Within DFT-PBEsol, MoTa4HfSi4 (space group #83) is found to have a mean atomic volume of 15.5 Å³ per atom. Within rMS-RPBEl, PtIr2 (space group #164) is found to have a mean atomic volume of 14.3 Å³ per atom. CaSrS2O8 (space group #148) was studied in PET-OMat-S+D3(BJ) (machine-learned potential), where its mean atomic volume equals 13.0 Å³ per atom. InSbTe2 (space group Fd-3m) was studied in DFT (r2SCAN), where its mean atomic volume equals 32.1 Å³ per atom. Within r2SCAN+SOC, Sn2Ti3Zr3Ge (space group #189) is found to have a mean atomic volume of 19.9 Å³ per atom. GaHgSbSe (space group #160) was studied in rSCAN, where its mean atomic volume equals 29.2 Å³ per atom. NiCo3Ta2Si4 (space group #115) was studied in DFT (r2SCAN), where its mean atomic volume equals 12.5 Å³ per atom. Mo6Ti3Hf5 (space group #6) was studied in PET-OMat-S (machine-learned potential), where its mean atomic volume equals 17.9 Å³ per atom.